B2GP-PLYP-D3(BJ)//ωB97X-D3(BJ) gives the OH-loss channel in gas-phase electron ionization of SnH2(OH) yielding 2 electrons and SnH2⁺ as loosely associated fragments (remark: not checked against measurements) a thermochemical threshold at 0 K of 10.33 eV.
r2SCAN + T-matrix and Boltzmann transport predicts that the N_{O} defect in tetragonal germanium dioxide (neutral, 1 unpaired electron, 1e20 defects/cm³, averaged over directions) (remark: this method missed its lab check; leaves out scattering by the defect's spin or reorientation) has a lattice thermal conductivity κ_L at 300 K for a boundary mean free path of 20 nm of 15.0 W/m-K, a lattice thermal conductivity κ_L at 300 K for a boundary mean free path of 100 nm of 27.6 W/m-K and a lattice thermal conductivity κ_L at 300 K for a boundary mean free path of 1000 nm of 42.6 W/m-K.